DFT results

RbKIn2O2 [Cm] was studied in DFT-r2SCAN, where its hole mass (along b) equals 0.64 m_e, its hole mass (at 5° from the normal to the ab plane) equals 0.92 m_e and its hole mass (at 5° from a) equals 2.8 m_e.

Within r2SCAN+rVV10, CsBiGeI6 [P312] is found to have a hole mass (in the ab plane) of 20 m_e and a hole mass (along c) of 15 m_e.

Within r2SCAN+rVV10, C12H12ClNO3 [P-1] is found to have a hole mass (at 7° from the normal to the ab plane) of 1.5 m_e and a hole mass (at 4° from b) of 7.8 m_e.

Within DFT-r2SCAN, Rb2U3O8(IO3)4 [P-1] is found to have a hole mass (at 6° from a) of 22 m_e.

PuHfBr6 [C2/m] was studied in r2SCAN+rVV10, where its hole mass (at 3° from [101]) equals 1.6 m_e and its hole mass (across that direction) equals 13 m_e.

Y2ZnS4 [Pnma] was studied in DFT-r2SCAN, where its hole mass (along a) equals 0.67 m_e, its hole mass (along c) equals 1.1 m_e and its hole mass (along b) equals 1.1 m_e.

Within DFT-r2SCAN, Ba2La2Si4O13 [P-1] is found to have a hole mass (at 11° from [101]) of 13 m_e, a hole mass (at 27° from [10−1]) of 20 m_e and a hole mass (at 18° from the normal to the ac plane) of 40 m_e.

CaYCuSeS2 [Cmcm] was studied in DFT-r2SCAN, where its hole mass (along a) equals 0.62 m_e, its hole mass (along c) equals 1.0 m_e and its hole mass (along b) equals 11 m_e.